First-principles data

CsKAuP (P21/m) was studied in mBJ, where its computed smallest direct gap equals 1.386 eV.